At the RPBE level, diffusion of the Ge_W-V_W complex in tungsten (space group No. 229) (path: the lowest for long-range travel) (remark: the same calculation in PBEsol missed its lab check) shows a lowest eigenvalue of the saddle-point elastic dipole tensor relative to the orientation-averaged ground state (positive for lattice expansion) of -4.8 eV, a middle principal value of the elastic dipole difference between the transition state and the orientational average of the ground state, positive for expansion of 3.2 eV and a maximum eigenvalue of the elastic dipole difference P_saddle − ⟨Pgs⟩, with ⟨ ⟩ the average over orientations (positive = expansive) of 3.5 eV.
At the r2SCAN level, diffusion of the Al_Co-V_Co complex in fluorite-type cobalt disilicide (space group No. 225) (path: the lowest for long-range travel) (remark: a rival form or path lies close; not checked against measurements) shows a lowest eigenvalue of the saddle-point elastic dipole tensor relative to the orientation-averaged ground state (positive for lattice expansion) of 2.1 eV, a middle principal value of the elastic dipole difference between the transition state and the orientational average of the ground state, positive for expansion of 6.3 eV and a maximum eigenvalue of the elastic dipole difference P_saddle − ⟨Pgs⟩, with ⟨ ⟩ the average over orientations (positive = expansive) of 9.5 eV.
At the HSE06 level, vanadium interstitial migration in germanium-I (path: the lowest for long-range travel, charge +1) (remark: a doubtful electronic state; the same calculation in r2SCAN missed its lab check) shows a lowest eigenvalue of the saddle-point elastic dipole tensor relative to the orientation-averaged ground state (positive for lattice expansion) of 2.1 eV, a middle principal value of the elastic dipole difference between the transition state and the orientational average of the ground state, positive for expansion of 3.6 eV and a maximum eigenvalue of the elastic dipole difference P_saddle − ⟨Pgs⟩, with ⟨ ⟩ the average over orientations (positive = expansive) of 5.3 eV.
According to HSE06, zinc interstitial migration in diamond cubic silicon (path: the lowest for long-range travel, charge +2) (remark: the same calculation in r2SCAN missed its lab check) has a lowest eigenvalue of the saddle-point elastic dipole tensor relative to the orientation-averaged ground state (positive for lattice expansion) of 0.6 eV, a middle principal value of the elastic dipole difference between the transition state and the orientational average of the ground state, positive for expansion of 3.0 eV and a maximum eigenvalue of the elastic dipole difference P_saddle − ⟨Pgs⟩, with ⟨ ⟩ the average over orientations (positive = expansive) of 3.0 eV.
According to PBEsol, chlorine interstitial migration in θ-alumina (space group No. 12) (path: the lowest for long-range travel along one line, charge -1) (remark: not checked against measurements) has a lowest eigenvalue of the saddle-point elastic dipole tensor relative to the orientation-averaged ground state (positive for lattice expansion) of -15.2 eV, a middle principal value of the elastic dipole difference between the transition state and the orientational average of the ground state, positive for expansion of -2.0 eV and a maximum eigenvalue of the elastic dipole difference P_saddle − ⟨Pgs⟩, with ⟨ ⟩ the average over orientations (positive = expansive) of 15.3 eV.
According to HSE06, diffusion of the Be_Al-V_Al complex in wurtzite aluminum nitride (path: the lowest for long-range travel within one plane, charge -4) (remark: the pair may not be bound; a rival form or path lies close; not checked against measurements) has a lowest eigenvalue of the saddle-point elastic dipole tensor relative to the orientation-averaged ground state (positive for lattice expansion) of -10.9 eV, a middle principal value of the elastic dipole difference between the transition state and the orientational average of the ground state, positive for expansion of 4.9 eV and a maximum eigenvalue of the elastic dipole difference P_saddle − ⟨Pgs⟩, with ⟨ ⟩ the average over orientations (positive = expansive) of 5.5 eV.
At the RPBE level, diffusion of the Au_Ta-V_Ta complex in tantalum (space group No. 229) (path: the lowest for long-range travel) (remark: the same calculation in PBEsol missed its lab check) shows a lowest eigenvalue of the saddle-point elastic dipole tensor relative to the orientation-averaged ground state (positive for lattice expansion) of 0.0 eV, a middle principal value of the elastic dipole difference between the transition state and the orientational average of the ground state, positive for expansion of 3.6 eV and a maximum eigenvalue of the elastic dipole difference P_saddle − ⟨Pgs⟩, with ⟨ ⟩ the average over orientations (positive = expansive) of 3.6 eV.
According to PBEsol, diffusion of the Al_Ga-V_Ga complex in wurtzite gallium nitride (space group No. 186) (path: the lowest for long-range travel within one plane, charge -3) (remark: a rival form or path lies close; not checked against measurements) has a lowest eigenvalue of the saddle-point elastic dipole tensor relative to the orientation-averaged ground state (positive for lattice expansion) of -12.0 eV, a middle principal value of the elastic dipole difference between the transition state and the orientational average of the ground state, positive for expansion of -4.4 eV and a maximum eigenvalue of the elastic dipole difference P_saddle − ⟨Pgs⟩, with ⟨ ⟩ the average over orientations (positive = expansive) of 4.1 eV.
According to PBEsol, diffusion of the B_Sc-V_Sc complex in cubic scandium oxide (path: the lowest for long-range travel, charge -3) (remark: a rival form or path lies close; not checked against measurements) has a lowest eigenvalue of the saddle-point elastic dipole tensor relative to the orientation-averaged ground state (positive for lattice expansion) of -9.2 eV, a middle principal value of the elastic dipole difference between the transition state and the orientational average of the ground state, positive for expansion of -3.7 eV and a maximum eigenvalue of the elastic dipole difference P_saddle − ⟨Pgs⟩, with ⟨ ⟩ the average over orientations (positive = expansive) of 9.8 eV.
At the PBEsol level, diffusion of the C_O-V_O complex in wurtzite zinc oxide (path: the lowest for long-range travel, charge 0) (remark: a rival form or path lies close; not checked against measurements) shows a lowest eigenvalue of the saddle-point elastic dipole tensor relative to the orientation-averaged ground state (positive for lattice expansion) of -4.4 eV, a middle principal value of the elastic dipole difference between the transition state and the orientational average of the ground state, positive for expansion of 6.0 eV and a maximum eigenvalue of the elastic dipole difference P_saddle − ⟨Pgs⟩, with ⟨ ⟩ the average over orientations (positive = expansive) of 11.1 eV.
At the RPBE level, oxygen interstitial migration in fcc copper (path: the lowest for long-range travel) (remark: the same calculation in PBEsol missed its lab check) shows a lowest eigenvalue of the saddle-point elastic dipole tensor relative to the orientation-averaged ground state (positive for lattice expansion) of -3.7 eV, a middle principal value of the elastic dipole difference between the transition state and the orientational average of the ground state, positive for expansion of 4.1 eV and a maximum eigenvalue of the elastic dipole difference P_saddle − ⟨Pgs⟩, with ⟨ ⟩ the average over orientations (positive = expansive) of 4.1 eV.
At the PBEsol level, Al migration by the interstitial mechanism in HfO2 (space group Pca21) (path: the lowest for long-range travel along one line, charge +1) (remark: not checked against measurements) shows a lowest eigenvalue of the saddle-point elastic dipole tensor relative to the orientation-averaged ground state (positive for lattice expansion) of -5.9 eV, a middle principal value of the elastic dipole difference between the transition state and the orientational average of the ground state, positive for expansion of 2.4 eV and a maximum eigenvalue of the elastic dipole difference P_saddle − ⟨Pgs⟩, with ⟨ ⟩ the average over orientations (positive = expansive) of 11.8 eV.
At the HSE06 level, Ge migration by the interstitial mechanism in 4H-SiC (space group P63mc) (path: the lowest for long-range travel within one plane, charge 0) (remark: a rival form or path lies close; not checked against measurements) shows a lowest eigenvalue of the saddle-point elastic dipole tensor relative to the orientation-averaged ground state (positive for lattice expansion) of -20.8 eV, a middle principal value of the elastic dipole difference between the transition state and the orientational average of the ground state, positive for expansion of -2.9 eV and a maximum eigenvalue of the elastic dipole difference P_saddle − ⟨Pgs⟩, with ⟨ ⟩ the average over orientations (positive = expansive) of 7.1 eV.
According to r2SCAN, hydrogen interstitial migration in rhombohedral lanthanum aluminate (space group No. 167) (path: the lowest for long-range travel, charge +1) (remark: rough, as the host's stress is far from linear; a rival form or path lies close; an unconfirmed saddle; not checked against measurements) has a lowest eigenvalue of the saddle-point elastic dipole tensor relative to the orientation-averaged ground state (positive for lattice expansion) of -4.5 eV, a middle principal value of the elastic dipole difference between the transition state and the orientational average of the ground state, positive for expansion of 1.0 eV and a maximum eigenvalue of the elastic dipole difference P_saddle − ⟨Pgs⟩, with ⟨ ⟩ the average over orientations (positive = expansive) of 6.1 eV.
At the PBEsol level, diffusion of the C_O-V_O complex in C-type yttrium oxide (path: the lowest for long-range travel, charge 0) (remark: a rival form or path lies close; not checked against measurements) shows a lowest eigenvalue of the saddle-point elastic dipole tensor relative to the orientation-averaged ground state (positive for lattice expansion) of 2.3 eV, a middle principal value of the elastic dipole difference between the transition state and the orientational average of the ground state, positive for expansion of 8.9 eV and a maximum eigenvalue of the elastic dipole difference P_saddle − ⟨Pgs⟩, with ⟨ ⟩ the average over orientations (positive = expansive) of 14.3 eV.
At the PBEsol level, magnesium interstitial migration in HZO (space group No. 7) (an ordered alloy, path: the lowest for long-range travel along one line, charge +2) (remark: a rival form or path lies close; not checked against measurements) shows a lowest eigenvalue of the saddle-point elastic dipole tensor relative to the orientation-averaged ground state (positive for lattice expansion) of -13.0 eV, a middle principal value of the elastic dipole difference between the transition state and the orientational average of the ground state, positive for expansion of 0.4 eV and a maximum eigenvalue of the elastic dipole difference P_saddle − ⟨Pgs⟩, with ⟨ ⟩ the average over orientations (positive = expansive) of 8.0 eV.